DFT results

Compound & Method & Energy change from the start [eV] \\
\hline
Si: silicon with 3 As added and 4 Si removed, in charge state +1, structure d410b8 & PBEsol & -0.68 \\